DFT results

Q: What does PBEsol ΔSCF on r²SCAN+rVV10 geometries give for a surface Ni atom (bonded to 6 Al and 4 Ni, and to Ta of the adsorbate; 0.1 Å below the adsorbate-free surface's top heavy atom) beside intact adsorbed TaF5 on pristine NiAl(110) (adsorbate coverage of 1.08 per nm²) (remark: its lab check passed, but had no case like this)?
A: The Ni 2p3/2 XPS peak position on a Fermi-referenced binding-energy scale calibrated with one measured line is 853.30 eV and the Ni 2p3/2 BE shift from the substrate signal is 0.43 eV.

Q: What does RPBE ΔSCF on r²SCAN+rVV10 geometries give for a surface Ni atom (bonded to 4 Si, and to C of the adsorbate; 0.1 Å below the adsorbate-free surface's top heavy atom) beside intact adsorbed CF on bare Pnma-NiSi(010) (shortest cell edge along b) (adsorbate coverage of 0.89 per nm²) (remark: its lab check passed, but had no case like this; the thin slab distorts; the surface is metastable, as it has a lower form; its calibration, in a metal, may not carry over; a bond of the surface opens)?
A: The Ni 2p3/2 XPS peak position on a Fermi-referenced binding-energy scale calibrated with one measured line is 853.02 eV.